Simulation summary

AlV2C (P6_3/mmc), copper at the aluminum position
functional: r2SCAN
atomic magnetic moment of copper: 0.0 μB
relaxation volume: -1.1 Å³
shortest Cu-V interatomic distance: 2.73 Å
shortest Cu-Al interatomic distance: 2.80 Å

Al(Me-amd)(CH3)* → Al(Me-amd)* + CH3* on the Al/Ni-terminated NiAl(110) surface, Me-amd: N,N'-dimethylacetamidinate
functional: harmonic transition-state theory on RPBE//rev-vdW-DF2
log₁₀ of the forward rate constant k_f (s⁻¹) at 200 °C: 6.0
log₁₀ of the forward rate constant k_f (s⁻¹) at 300 °C: 7.3
log₁₀ of the forward rate constant k_f (s⁻¹) at 400 °C: 8.1
log10 of the reverse rate constant in s⁻¹ at 300 °C, per site at unit coverages: 9.2

low-density amorphous InGaZnO4 (5.53 g/cm³), O atom (bonded to 1 Ga and 2 Zn; 3.01 Å from the defect) at an O vacancy holding two H (charge 0; as two H on metals; the missing O was bonded to 1 Ga and 2 Zn; nearest metals Zn at 1.7 Å, Ga at 2.2 Å, Zn at 2.6 Å, Zn at 3.3 Å and Ga at 3.7 Å)
functional: r2SCAN
remark: such values missed their lab check; a learned potential made the glass; includes a lasting rearrangement of the glass
¹⁷O quadrupolar coupling constant C_Q: 5.15 MHz
electric field gradient asymmetry parameter: 0.36

Mo(110) (clean surface), ordered monolayer of the carboxylic acid C5H10O2 (R-COOH → RCOO* + ½ H2, R = butyl), grafting density 3.58 molecules/nm², 1 per simulation cell
functional: rev-vdW-DF2
remark: not checked against measurements; a carboxylate has bent over, and binds through its carbon too
ΔE_rxn per molecule (vs uncoated surface + gas, negative if favourable): -2.64 eV
monolayer formation energy per unit area from the uncoated surface and the gas (negative if favourable): -9.4 eV/nm²

amorphous In-Zn oxide (In:Zn = 1:3), Zn atom (neighbours O at 1.94, 1.98 and 2.04 Å; nearest metal Zn at 2.82 Å; 1.9 Å from the defect) with the most spin in its sphere at an O vacancy (charge +1; the missing O was bonded to 1 In and 3 Zn; nearest metals Zn at 1.9 Å, Zn at 1.9 Å, Zn at 2.5 Å, In at 2.6 Å and In at 3.3 Å)
functional: HSE06 on r2SCAN geometries
remark: a learned potential made the glass; it may ionize in a larger cell; this form is never the stable one in HSE06
integrated s spin density within the atom's PAW sphere: 0.056 electrons
l = 1 projected spin population in the atom's PAW augmentation sphere: 0.046 electrons
d-orbital spin population in the atom's PAW sphere: 0.002 electrons

h-BN (P63/mmc), interstitial Si
functional: DD-RSH-CAM
remark: a lower state may be missing; a charge may not be stable; this method missed its lab check on levels
zero-phonon energy for electron capture at a centre of charge +1: 3.37 eV
d_FC (electron capture, initial charge state +1): 1.50 eV
⟨ħω⟩ (e⁻ capture, initial q = +1): 61 meV
classical activation energy for non-radiative electron capture by a centre of charge +1: 0.58 eV
emission peak energy for radiative electron capture in charge state +1: 1.87 eV
free-to-bound emission linewidth at 300 K (electron capture in charge state +1): 0.78 eV

reaction ZrCp2* → Zr(cyclo[CCHCHCHCH])(Cp)* + H* on Si-terminated ZrSi2(021) (axes c < a < b)
functional: optB88-vdW//rev-vdW-DF2
remark: this method puts whole depositions too far uphill
reaction energy for separately adsorbed reactants and products: -1.15 eV

a single Cu adatom on one layer of pseudomorphic Ta on W(110)
functional: r2SCAN+rVV10
remark: not checked against measurements; the added element's arrangement is assumed
hopping barrier along the easiest diffusion direction: 0.287 eV